Simulation summary

rev-vdW-DF2//r²SCAN+rVV10 predicts that H2 adsorbed on TiN(111), with a full layer of O in the places of the next N, and H on one O in three, carrying the product of O-H* + Mo(MeCp)(CO)2(NO) → O-Mo(CO)2(NO)* + MeCpH (simulation cell cross-section 0.93 nm²) (remark: not checked against measurements) has a molecular adsorption energy (negative if bound) of -0.11 eV.
ωB97M-V//r²SCAN+rVV10 gives tetrakis(dimethylamido)hafnium adsorbed on a full inhibitor layer of pinacolborane (bound by HBpin + H* → BC6H12O2* + H2; 3.3 per nm²), less one molecule per cell, on OH-terminated amorphous HfO2 (6.7 OH nm⁻²) (simulation cell cross-section 1.19 nm²) (remark: not checked against measurements; one patch of a glass that a learned potential made) a molecular adsorption energy (negative if bound) of -1.08 eV.
r²SCAN+rVV10 gives tris(dimethylamino)silane adsorbed on a full inhibitor layer of aniline (bound by aniline → C6H6N* + ½ H2; 2.7 per nm²) on bare W(110) (1.48 nm² cell) (remark: not checked against measurements) a molecular adsorption energy (negative if bound) of -0.84 eV.
rev-vdW-DF2//r²SCAN+rVV10 predicts that (cyclopentadienyl)tris(dimethylamido)hafnium adsorbed on a full inhibitor layer of thiophene (bound by thiophene → C4H3S* + ½ H2; 4.7 per nm²), less one molecule per cell, on Cu (111), bare (simulation cell cross-section 1.48 nm²) (remark: not checked against measurements; the inhibitors move aside, over an unknown barrier) has a molecular adsorption energy (negative if bound) of -0.61 eV.
rev-vdW-DF2//r²SCAN+rVV10 predicts that trihydrido(trimethylamine)aluminium adsorbed on a full inhibitor layer of butanethiol (bound by BuSH → C4H9S* + ½ H2; 5.7 per nm²), less one molecule per cell, on Ru (0001), bare (simulation cell cross-section 1.57 nm²) (remark: not checked against measurements) has a molecular adsorption energy (negative if bound) of -0.44 eV.
rev-vdW-DF2//r²SCAN+rVV10 predicts that tetrakis(ethylmethylamido)hafnium adsorbed on α-cristobalite SiO2(101) with 4.9 Cl per nm² (1.63 nm² cell) (remark: not checked against measurements) has a molecular adsorption energy (negative if bound) of -0.64 eV.